Computed values

Si(100)-2×1 with both atoms of every dimer capped by a single H, reaction Si-H* + FeCp2 → Si-Fe(C5H5)* + CpH (ligand exchange on a hydrogen-ended surface), surface supercell of 1.18 nm² | RPBE//r2SCAN+rVV10 (remark: not checked against measurements) | adsorption energy before reaction (negative if bound) 0.31 eV | reaction energy (from the separated reactants to the adsorbed products, before desorption) 2.81 eV